We ran GGA-PBEsol on Al1 Ga2 In1 P3 Sb1 (Pm, no. 6) and found that its B_0 is 70 GPa. We ran GGA-PBEsol on F6 Li1 Nb1 (C2/m, no. 12) and found that its B_0 is 10 GPa. We ran r²SCAN on Cl1 I3 Rb1 S1 Ta1 (P1, no. 1) and found that its B_0 is 7 GPa. We ran GGA-PBEsol on Cs1 H1 I2 (I4/mcm, no. 140) and found that its B_0 is 9 GPa. When Cd1 Mg2 Pt3 Zn2 (Immm, no. 71) is calculated with GGA-PBEsol, the B_0 is 137 GPa. We ran GGA-PBEsol on TaNb2Ga (P4/mmm) and found that its B_0 is 186 GPa. We ran GGA-PBEsol on Ga1 Nb1 O6 Sr2 (I4/m, no. 87) (remark: doubtful: the cell is unstable against strain in DFT) and found that its B_0 is 171 GPa. We ran SevenNet-0 (machine-learned potential) on Mg4 S1 Se1 Te2 (Cm, no. 8) and found that its B_0 is 40 GPa. When La2 Lu1 O6 Y1 (P2_1/c, no. 14) is calculated with MACE-MPA-0+D3(BJ) (machine-learned potential), the B_0 is 146 GPa. When Mo5 Pt2 Ti1 (P-4m2, no. 115) is calculated with GGA-PBEsol, the B_0 is 267 GPa. We ran GGA-PBEsol on In1 Pd1 Ti1 Zn1 (F-43m, no. 216) and found that its B_0 is 134 GPa. When Al5 As6 In1 (C222, no. 21) is calculated with GGA-PBEsol, the B_0 is 69 GPa. When M'-LuTaO4 is calculated with r²SCAN, the B_0 is 149 GPa. When C1 Hf2 N2 Ti2 (Imm2, no. 44) is calculated with GGA-PBEsol, the B_0 is 228 GPa. When Al4 Co5 Mo2 Ni1 (I4/mmm, no. 139) is calculated with EAM (force field) (remark: doubtful: it relaxed to a cell whose proportions differ from the given one's by over 8%), the B_0 is 110 GPa. We ran EAM (force field) on Al2 Au1 Ni1 Ti2 (P-6m2, no. 187) and found that its B_0 is 89 GPa.